Bi$_{2}$Te$_{2}$Se (space group P2$_{1}$/m), electron carriers | HSE06+SOC | Seebeck coefficient at 600 K (doping 1e+18 per cm³): -146 μV/K | Seebeck coefficient at 600 K (doping 1e+19 per cm³): -184 μV/K | Seebeck coefficient at 600 K (doping 1e+20 per cm³): -182 μV/K | Seebeck coefficient at 600 K (doping 1e+21 per cm³): -51 μV/K
BaReH$_{9}$ (barium nonahydridorhenate) (space group P6$_{3}$/mmc), electron carriers | r2SCAN+SOC | Seebeck coefficient at 600 K (doping 1e+18 per cm³): -644 μV/K | Seebeck coefficient at 600 K (doping 1e+19 per cm³): -446 μV/K | Seebeck coefficient at 600 K (doping 1e+20 per cm³): -255 μV/K | Seebeck coefficient at 600 K (doping 1e+21 per cm³): -111 μV/K
Ca$_{5}$GeSe$_{6}$ (space group C2/m), electron carriers | HSE06+SOC | Seebeck coefficient at 600 K (doping 1e+18 per cm³): -582 μV/K | Seebeck coefficient at 600 K (doping 1e+19 per cm³): -385 μV/K | Seebeck coefficient at 600 K (doping 1e+20 per cm³): -196 μV/K | Seebeck coefficient at 600 K (doping 1e+21 per cm³): -53 μV/K
ScAgGe (scandium silver germanide) (space group P-62m), valence-band holes | r2SCAN+SOC (remark: The undoped crystal's own electrons and holes change the coefficient by 10 μV/K or more up to 10²⁰ per cm³ at 300 K, up to 10²¹ at 600 K and up to 10²¹ at 900 K, and the second set's often at heavier doping and lower temperature too. Those values, of which some even have their sign reversed, hang on the overlap, and on giving electrons and holes the same relaxation time. r2SCAN can close a real gap. HSE06 gives these bands no gap) | Seebeck coefficient at 600 K (doping 1e+18 per cm³): -3 μV/K | Seebeck coefficient at 600 K (doping 1e+19 per cm³): -2 μV/K | Seebeck coefficient at 600 K (doping 1e+20 per cm³): 2 μV/K | Seebeck coefficient at 600 K (doping 1e+21 per cm³): 50 μV/K
delta′-strontium metasilicate (space group P2$_{1}$/c), electron carriers | HSE06+SOC | Seebeck coefficient at 600 K (doping 1e+18 per cm³): -476 μV/K | Seebeck coefficient at 600 K (doping 1e+19 per cm³): -281 μV/K | Seebeck coefficient at 600 K (doping 1e+20 per cm³): -113 μV/K
Sr$_{4}$(CN$_{2}$)N$_{2}$ (space group Pnma), electron carriers | HSE06+SOC | Seebeck coefficient at 600 K (doping 1e+18 per cm³): -484 μV/K | Seebeck coefficient at 600 K (doping 1e+19 per cm³): -289 μV/K | Seebeck coefficient at 600 K (doping 1e+20 per cm³): -117 μV/K
ScInSe$_{3}$ (scandium indium selenide) (space group Cmc2$_{1}$), valence-band holes | r2SCAN+SOC (remark: The undoped crystal's own electrons and holes change the coefficient by 10 μV/K or more up to 10¹⁹ per cm³ at 900 K, and the second set's often at heavier doping and lower temperature too. Those values hang on the gap, and on giving electrons and holes the same relaxation time. r2SCAN usually makes a gap too narrow. HSE06 gives these bands a gap of 1.29 eV) | Seebeck coefficient at 600 K (doping 1e+18 per cm³): 565 μV/K | Seebeck coefficient at 600 K (doping 1e+19 per cm³): 369 μV/K | Seebeck coefficient at 600 K (doping 1e+20 per cm³): 184 μV/K | Seebeck coefficient at 600 K (doping 1e+21 per cm³): 65 μV/K
Tb(HCO2)3 (space group R3m), electrons | r2SCAN+SOC | Seebeck coefficient at 600 K (doping 1e+18 per cm³): -678 μV/K | Seebeck coefficient at 600 K (doping 1e+19 per cm³): -480 μV/K | Seebeck coefficient at 600 K (doping 1e+20 per cm³): -286 μV/K | Seebeck coefficient at 600 K (doping 1e+21 per cm³): -116 μV/K
SnAs$_{4}$Se$_{7}$ (space group P-3m1), electron carriers | HSE06+SOC | Seebeck coefficient at 600 K (doping 1e+18 per cm³): -272 μV/K | Seebeck coefficient at 600 K (doping 1e+19 per cm³): -199 μV/K | Seebeck coefficient at 600 K (doping 1e+20 per cm³): -90 μV/K
La$_{5}$YN$_{6}$ (lanthanum yttrium nitride) (space group C2/m), electron carriers | HSE06+SOC | Seebeck coefficient at 600 K (doping 1e+18 per cm³): -539 μV/K | Seebeck coefficient at 600 K (doping 1e+19 per cm³): -346 μV/K | Seebeck coefficient at 600 K (doping 1e+20 per cm³): -163 μV/K | Seebeck coefficient at 600 K (doping 1e+21 per cm³): -45 μV/K
Zn$_{4}$B$_{6}$O$_{12}$S (space group I-43m), electron carriers | r2SCAN+SOC | Seebeck coefficient at 600 K (doping 1e+18 per cm³): -497 μV/K | Seebeck coefficient at 600 K (doping 1e+19 per cm³): -302 μV/K | Seebeck coefficient at 600 K (doping 1e+20 per cm³): -127 μV/K
In$_{2}$Se$_{2}$S (space group I4$_{1}$md), valence-band holes | HSE06+SOC | Seebeck coefficient at 600 K (doping 1e+18 per cm³): 650 μV/K | Seebeck coefficient at 600 K (doping 1e+19 per cm³): 453 μV/K | Seebeck coefficient at 600 K (doping 1e+20 per cm³): 270 μV/K | Seebeck coefficient at 600 K (doping 1e+21 per cm³): 117 μV/K
Ba$_{2}$Ca$_{2}$BiSbS (space group I4mm), valence-band holes | HSE06+SOC | Seebeck coefficient at 600 K (doping 1e+18 per cm³): 476 μV/K | Seebeck coefficient at 600 K (doping 1e+19 per cm³): 295 μV/K | Seebeck coefficient at 600 K (doping 1e+20 per cm³): 124 μV/K | Seebeck coefficient at 600 K (doping 1e+21 per cm³): 31 μV/K
Yb4Mg3H14 (space group P-62m), holes | r2SCAN+SOC (remark: The undoped crystal's own electrons and holes change the coefficient by 10 μV/K or more up to 10¹⁹ per cm³ at 300 K, up to 10²¹ at 600 K and up to 10²¹ at 900 K, and the second set's often at heavier doping and lower temperature too. Those values, of which some even have their sign reversed, hang on the gap, and on giving electrons and holes the same relaxation time. r2SCAN usually makes a gap too narrow. HSE06 gives these bands a gap of 1.83 eV; The holes are so heavy that they may hop rather than move in bands, which the calculation assumes) | Seebeck coefficient at 600 K (doping 1e+18 per cm³): -338 μV/K | Seebeck coefficient at 600 K (doping 1e+19 per cm³): -343 μV/K | Seebeck coefficient at 600 K (doping 1e+20 per cm³): -384 μV/K | Seebeck coefficient at 600 K (doping 1e+21 per cm³): -218 μV/K
TiSn$_{7}$O$_{16}$ (titanium tin oxide) (space group Immm), valence-band holes | HSE06+SOC | Seebeck coefficient at 600 K (doping 1e+18 per cm³): 640 μV/K | Seebeck coefficient at 600 K (doping 1e+19 per cm³): 442 μV/K | Seebeck coefficient at 600 K (doping 1e+20 per cm³): 249 μV/K | Seebeck coefficient at 600 K (doping 1e+21 per cm³): 87 μV/K
Sr$_{6}$ScGa(BO$_{3}$)$_{6}$ (space group R-3), valence-band holes | HSE06+SOC (remark: The holes are so heavy that they may hop rather than move in bands, which the calculation assumes) | Seebeck coefficient at 600 K (doping 1e+18 per cm³): 856 μV/K | Seebeck coefficient at 600 K (doping 1e+19 per cm³): 657 μV/K | Seebeck coefficient at 600 K (doping 1e+20 per cm³): 459 μV/K | Seebeck coefficient at 600 K (doping 1e+21 per cm³): 260 μV/K
La2Pt2O7 (space group Fd-3m), holes | r2SCAN+SOC (remark: The undoped crystal's own electrons and holes change the coefficient by 10 μV/K or more up to 10¹⁹ per cm³ at 900 K, and the second set's often at heavier doping and lower temperature too. Those values, of which some even have their sign reversed, hang on the gap, and on giving electrons and holes the same relaxation time. r2SCAN usually makes a gap too narrow. HSE06 gives these bands a gap of 2.43 eV; The holes are so heavy that they may hop rather than move in bands, which the calculation assumes) | Seebeck coefficient at 600 K (doping 1e+18 per cm³): 858 μV/K | Seebeck coefficient at 600 K (doping 1e+19 per cm³): 661 μV/K | Seebeck coefficient at 600 K (doping 1e+20 per cm³): 463 μV/K | Seebeck coefficient at 600 K (doping 1e+21 per cm³): 264 μV/K
HgCdSeS (space group R3m), electrons | r2SCAN+SOC (remark: The undoped crystal's own electrons and holes change the coefficient by 10 μV/K or more up to 10¹⁸ per cm³ at 600 K and up to 10¹⁹ at 900 K, and the second set's often at heavier doping and lower temperature too. Those values hang on the gap, and on giving electrons and holes the same relaxation time. r2SCAN usually makes a gap too narrow. HSE06 gives these bands a gap of 0.58 eV) | Seebeck coefficient at 600 K (doping 1e+18 per cm³): -133 μV/K | Seebeck coefficient at 600 K (doping 1e+19 per cm³): -88 μV/K
ordered Ba$_{0.2}$Ca$_{0.8}$Te (space group C2/m), valence-band holes | r2SCAN+SOC | Seebeck coefficient at 600 K (doping 1e+18 per cm³): 549 μV/K | Seebeck coefficient at 600 K (doping 1e+19 per cm³): 352 μV/K | Seebeck coefficient at 600 K (doping 1e+20 per cm³): 169 μV/K | Seebeck coefficient at 600 K (doping 1e+21 per cm³): 46 μV/K
cubic double perovskite Sr$_{2}$MgTeO$_{6}$ (space group Fm-3m), electron carriers | HSE06+SOC | Seebeck coefficient at 600 K (doping 1e+18 per cm³): -460 μV/K | Seebeck coefficient at 600 K (doping 1e+19 per cm³): -266 μV/K | Seebeck coefficient at 600 K (doping 1e+20 per cm³): -102 μV/K
CaHPO4·2H2O (space group Cc), electrons | r2SCAN+SOC | Seebeck coefficient at 600 K (doping 1e+18 per cm³): -496 μV/K | Seebeck coefficient at 600 K (doping 1e+19 per cm³): -300 μV/K | Seebeck coefficient at 600 K (doping 1e+20 per cm³): -126 μV/K
antiperovskite Ba$_{3}$SnO (space group Pm-3m), valence-band holes | HSE06+SOC | Seebeck coefficient at 600 K (doping 1e+18 per cm³): 24 μV/K | Seebeck coefficient at 600 K (doping 1e+19 per cm³): 57 μV/K | Seebeck coefficient at 600 K (doping 1e+20 per cm³): 92 μV/K | Seebeck coefficient at 600 K (doping 1e+21 per cm³): 56 μV/K
CaTiN$_{2}$ (calcium titanium nitride) (space group Pmmn), electron carriers | r2SCAN+SOC (remark: The undoped crystal's own electrons and holes change the coefficient by 10 μV/K or more up to 10¹⁸ per cm³ at 900 K, and the second set's often at heavier doping and lower temperature too. Those values hang on the gap, and on giving electrons and holes the same relaxation time. r2SCAN usually makes a gap too narrow. HSE06 gives these bands a gap of 1.84 eV) | Seebeck coefficient at 600 K (doping 1e+18 per cm³): -533 μV/K | Seebeck coefficient at 600 K (doping 1e+19 per cm³): -335 μV/K | Seebeck coefficient at 600 K (doping 1e+20 per cm³): -140 μV/K
Ba$_{6}$OSe$_{3}$S$_{2}$ (space group C2/m), electron carriers | HSE06+SOC | Seebeck coefficient at 600 K (doping 1e+18 per cm³): -582 μV/K | Seebeck coefficient at 600 K (doping 1e+19 per cm³): -385 μV/K | Seebeck coefficient at 600 K (doping 1e+20 per cm³): -201 μV/K | Seebeck coefficient at 600 K (doping 1e+21 per cm³): -61 μV/K